First-principles data

- the fourth transition state in the aqueous cleavage of the B-N bond of B(NH2)2-NHB(NH2)2 (a cluster model of boron nitride) by acid hydrolysis with H3O⁺, 3 further explicit waters, etchant at 1 mol/L, associative path; at this point: H transfer: B3LYP-D4/C-PCM B–N_LG distance (LG: leaving group) 1.552 Å, abs(ν_imag) 688 cm⁻¹
- first transition state in the aqueous cleavage of the B-N bond of B(NH2)2-NHB(NH2)2 (a cluster model of boron nitride) by water (helped by H3PO4), 3 further explicit waters, etchant at 1 mol/L, associative path; at this point: B-O forms and H transfer: B3LYP-D4/C-PCM B–N_LG distance (LG: leaving group) 1.456 Å, abs(ν_imag) 213 cm⁻¹, forming B–O bond distance 2.013 Å, ∠(incoming group···central atom–leaving group) 102 °